Computed values

## amorphous Ga42Si30W20In8 oxide
DFT (r2SCAN) results
remark: a learned potential made the glass
static dielectric constant ε0: 7.49

## amorphous Sn10As50Sb7Te33 (at.%)
r²SCAN with HSE06's shift results
remark: a learned potential made the glass; this method failed a lab check: Tauc gap, between like materials
calculated Tauc gap: 0.303 eV

## amorphous Sb25Ge7Se68
r²SCAN with HSE06's shift results
remark: a learned potential made the glass
n (λ = 1550 nm): 3.032

## amorphous Hf0.43Si0.29Al0.28O0.85N0.67
r²SCAN with HSE06's shift results
remark: a learned potential made the glass
calculated Tauc gap: 3.98 eV
n (λ = 633 nm): 2.111

## amorphous (HfO2)0.568(ZrO2)0.295(Nb2O5)0.136
r²SCAN+rVV10 results
remark: a learned potential made the glass
material density: 7.142 g/cm³
elastic modulus (E): 134 GPa
mean cationic coordination number ⟨CN⟩: 6.29
average bond length: 2.087 angstrom
ΔE_form: -3.48 eV/atom

## amorphous (ZrO2)0.595(Bi2O3)0.19(TiO2)0.214
r²SCAN+rVV10 results
remark: a learned potential made the glass
material density: 6.314 g/cm³
elastic modulus (E): 95.7 GPa
mean cationic coordination number ⟨CN⟩: 5.94
average bond length: 2.149 angstrom
ΔE_form: -2.93 eV/atom

## amorphous Ge7As19Sb7S67 (at.%)
r²SCAN+D3 results
remark: a learned potential made the glass
energy of formation per atom: -0.115 eV/atom

## amorphous Ti64Pd28Ca8 (at.%)
DFT (r2SCAN) results
remark: a learned potential made the glass
material density: 5.950 g/cm³
mean coordination: 12.2
average bond length: 2.919 angstrom
ΔE_form: -0.208 eV/atom